{"formula": "gaseous AlH(NEt2)", "case": "name: (diethylamido)hydridoaluminium", "xc": "binary-encounter-Bethe (BEB) theory on Hartree-Fock orbitals with an ωB97M-V threshold", "remark": "not checked against measurements", "maximum of the total ionization cross section σ_ion(E) for electron collisions [Å²]": 16.6, "electron energy E_max at peak ionization cross section [eV]": 70}
{"formula": "gaseous Co(acac)", "case": "name: (acetylacetonato)cobalt", "xc": "binary-encounter-Bethe (BEB) theory on Hartree-Fock orbitals with an ωB97M-V threshold", "remark": "not checked against measurements; Hartree-Fock's electronic state may differ from DFT's", "maximum of the total ionization cross section σ_ion(E) for electron collisions [Å²]": 15.8, "electron energy E_max at peak ionization cross section [eV]": 86}